{"compound": "clean (110) surface of InP", "system": "etch step *InF + F2(g) → *InF-F + F (on 1 P) (F2 splitting its F-F bond; once the site has reacted with 1 F2), periodic surface cell, 1.47 nm² in area", "method": "r2SCAN+rVV10", "remark": "the saddle covers only a later part of the step", "In-F distance at the transition state (a bond that the reaction forms) [Å]": 3.06, "F-F distance at the transition state (a bond that the reaction breaks) [Å]": 2.74, "lower bound on the transition state's imaginary frequency [cm-1]": 69}